SiHCl3* → SiHCl2* + Cl* on Si-terminated RhSi(011) (MnP type, b < a < c) with 10.1 F nm⁻² preadsorbed, A = 1.58 nm² by r2SCAN+rVV10//rev-vdW-DF2 (remark: the same calculation in rev-vdW-DF2 missed its lab check on clean surfaces' barriers; the layer has a lower arrangement that the search missed; the surface itself rearranges; counts from the reactant's rearranged layer; the top may be too high, as its layer is in a higher form than the reactant's; may include a further rebuilding of the surface) -> energy of the transition state relative to the gas-phase reactant 1.43 eV
N adatom on single-layer 1T-SnS2 by rev-vdW-DF2 (remark: not checked against measurements; the adatom is metastable, as it's lower once it enters or rearranges the surface) -> adsorption energy from the free atom (negative if bound) -2.615 eV
layered hexagonal (held flat) GaN with Li on 4.17% of the cation sites and Ti on 8.33% of the cation sites, stress-free, one quasi-random Ga42Ti4Li2N48 cell by PBEsol (remark: not checked against measurements) -> energy relative to the wurtzite phase 353.1 meV per formula unit
β-Si3N4(0001) covered with NH2 (6.0 nm⁻²) and NH (6.0 nm⁻²), band of the N-H stretch of weakly hydrogen-bonded NH bonded to two Si (one mode per cell) at the reacting site before the step N-H* + Ru(EtCp)(dmpd) → N-Ru(EtCp)* + Hdmpd (dmpd = 2,4-dimethylpentadienyl), simulation cell of 1.5 nm² by r2SCAN+rVV10 (remark: not checked against measurements) -> infrared intensity (per cell, field normal to the surface) 11 km/mol
monoclinic ZrO2, complex of a lanthanum-on-zirconium substitution and an yttrium-on-zirconium substitution, charge -1, spin 1/2, about C1 symmetry, nucleus: O with 1 O at 2.14 Å, 3 Zr at 2.21 to 2.25 Å and 1 Y at 2.48 Å, 2.14 Å from the atom with the most spin by HSE06 (remark: this charge is never the stable one) -> principal ¹⁷O hyperfine value (smallest in size) -3.40 MHz, principal ¹⁷O hyperfine value (middle in size) -3.60 MHz, principal ¹⁷O hyperfine value (largest in size) -198 MHz, core-polarization part of the isotropic ¹⁷O hyperfine coupling 55.8 MHz
amorphous In2O3, O atom (bonded to 4 In; 3.59 Å from the defect) at interstitial H (charge +1; as a hydroxyl; nearest metals In at 2.4 Å, In at 2.4 Å, In at 2.5 Å, In at 2.7 Å and In at 3.5 Å) by LAK on r2SCAN geometries (remark: such values missed their lab check; a learned potential made the glass; the structure isn't a minimum in HSE06) -> quadrupole coupling C_Q of ¹⁷O -1.73 MHz
fluorinated monoclinic HfO2(-111), with 18.3 F per nm², reaction Hf(acac)* + 3 F* → Hf vacancy + HfF3(acac)(g) at a top Hf atom (originally bonded to 6 F; already out on the surface, 6.3 Å from its lattice site), in a rebuilt form of the surface, 1.31 nm² cell by HSE06-D3(BJ)//r2SCAN+rVV10 (remark: not checked against measurements; the surface has many rebuilt forms, and lower ones may exist; the surface is metastable, as it has a lower form) -> desorption energy of the etch product 3.24 eV
TiN(100) (bare), band of the Mo-O stretch of O bonded to Mo and Ti (the higher in wavenumber of 2 such; one mode per cell) at the reacting site after the step MoO2Cl2 → MoO2Cl* + Cl*, simulation cell of 1.2 nm² by r2SCAN+rVV10 (remark: such values missed their lab check in r2SCAN+rVV10; the product may have lower forms) -> harmonic wavenumber 809 cm-1
one Mn atom on free-standing graphene with a four-atom hole (one C and its three neighbours) whose 6 rim atoms each carry one H by r2SCAN+rVV10 (remark: this method missed its lab check) -> energy relative to the free atom (at the transition state for passing through) -0.41 eV, energy relative to an adatom on the pristine sheet (at the transition state for passing through) 0.00 eV
cubic Pt (#225), S–vacancy complex, equilibrated vacancies, P_S2 = 1 bar, provided no compound phase forms by r²SCAN (remark: not checked against measurements; run without spin, though r2SCAN would give the crystal moments) -> log10 of the solubility in S atoms per host atom (100 °C) -11.3, log10 of the solubility in S atoms per host atom (400 °C) -7.9, log10 of the solubility in S atoms per host atom (800 °C) -6.3
aqueous oxidation of the Si-Si bond of Si(OH)-Si at a corner of a ten-atom cage cut from silicon and capped with H, as on a (111) face (a cluster model of silicon) by H2SO5, 3 extra explicit H2O, preassociated etchant at 1 mol/L, multistep oxidation by PBE0-D3(BJ)/SMD//B3LYP-D4 (remark: this method missed its lab check; in ωB97M-V/SMD it lies below a neighboring minimum, so is no barrier from that side) -> Gibbs energy of the first transition state relative to the separated reactants (Si-O forms and 2 H transfers, 25 °C) 78.3 kJ/mol
amorphous Ga2O3, O atom (bonded to 2 Ga; 3.79 Å from the defect) at interstitial H (charge +1; as a hydroxyl; nearest metals Ga at 2.4 Å, Ga at 2.7 Å, Ga at 3.1 Å, Ga at 3.3 Å and Ga at 3.3 Å) by r²SCAN (remark: such values missed their lab check; a learned potential made the glass) -> quadrupole coupling C_Q of ¹⁷O -6.13 MHz, field-gradient asymmetry η 0.29
the reaction CHCHCHCHCCH* + O* → CHCCHCHCCH* + OH* on W(110) by RPBE//rev-vdW-DF2 (remark: not checked against measurements) -> reaction energy (each species adsorbed separately) 0.07 eV
O vacancy with added H near the amorphous HfO2/amorphous SiO2 interface, a-HfO2 side of interface 1, d = 2.0 Å by HSE06 (remark: one site in one model; a metastable level; the glass itself may hold the carrier; includes a wider rearrangement of the stack; this method missed its lab check) -> transition level above valence band of amorphous HfO2 (-1/-2) 5.01 eV, transition level above valence band of amorphous HfO2 (-2/-3) 4.85 eV
interstitial O atom in the vicinity of the a-HfO2/a-InGaZnO4 interface, 4.5 Å deep in the amorphous InGaZnO4 measured from interface #2, number of bonds: 2 to O for charge +2 e, 1 to In and 2 to Zn for charge -2 e by HSE06 (remark: one site in one model; a metastable level; the glass itself may hold the carrier; its depth differs with its charge; this method missed its lab check) -> transition level above valence band of amorphous InGaZnO4 (0/-1) 1.83 eV, transition level below conduction band of amorphous InGaZnO4 (0/-1) 0.79 eV, transition level above valence band of amorphous HfO2 (0/-1) 1.28 eV, transition level below conduction band of amorphous HfO2 (0/-1) 4.27 eV
orthorhombic niobium boride Nb3B4 (#71) by r2SCAN + Boltzmann transport (remark: this method missed its lab check) -> electron mean free path at 295 K, as ρλ over the phonon-limited resistivity (along a) 11.2 nm, electron mean free path at 295 K, as ρλ over the phonon-limited resistivity (along b) 10.5 nm, electron mean free path at 295 K, as ρλ over the phonon-limited resistivity (along c) 11.1 nm, current-weighted electron mean free path at 295 K (along a) 11.9 nm, current-weighted electron mean free path at 295 K (along b) 11.4 nm, current-weighted electron mean free path at 295 K (along c) 11.8 nm